Computed values

formula  space group  functional  enthalpy of formation [eV per atom]
hexagonal ordered Ta$_{0.5}$Nb$_{0.5}$WS$_{4}$  P-6m2  rev-vdW-DF2  -1.07